Simulation summary

When Cu3TeS3F [R3m] is calculated with SevenNet-l3i5 (machine-learned potential) (remark: without LO-TO splitting), the highest Γ-point phonon frequency is 334 cm^-1.
We ran GGA-PBEsol on ordered Hf1.5Ti0.5O [C2/m] (remark: without LO-TO splitting) and found that its highest Γ-point phonon frequency is 474 cm^-1.
When MgLa3S [Pmmm] is calculated with HSE (remark: without LO-TO splitting), the highest Γ-point phonon frequency is 330 cm^-1.
When ordered Sn1.5Ge3.5C [Cm] is calculated with PET-OMAD-S (machine-learned potential) (remark: doubtful: it relaxed to a cell whose proportions differ from the given one's by over 8%; without LO-TO splitting), the highest Γ-point phonon frequency is 690 cm^-1.
We ran GGA-PBEsol on Nb2TaVGe2 [Immm] (remark: without LO-TO splitting) and found that its highest Γ-point phonon frequency is 320 cm^-1.
We ran MACE-MPA-0 (machine-learned potential) on Cr4RuIr4 [Imm2] (remark: without LO-TO splitting) and found that its highest Γ-point phonon frequency is 204 cm^-1.
When YPd2Mg3 [P6/mmm] is calculated with GGA-PBEsol (remark: without LO-TO splitting), the highest Γ-point phonon frequency is 433 cm^-1.
When Zr4RuGa [P4/mcc] is calculated with PET-OMat-S (machine-learned potential) (remark: without LO-TO splitting), the highest Γ-point phonon frequency is 225 cm^-1.